Calculated properties

1. c-boron nitride, complex of Mg substituting for B and Si substituting for B, charge +1, spin 1/2, about Cs symmetry, nucleus: B with 4 N at 1.53 to 1.56 Å, 1.53 Å from the atom with the most spin, mean of 2 alike: r²SCAN on HSE06 geometries (remark: in a test radical the isotropic part was over 25% off the all-electron value) ¹¹B Fermi contact term A_iso -16.7 MHz, axial part b of the boron-11 hyperfine tensor (where A∥ = a + 2b) 1.12 MHz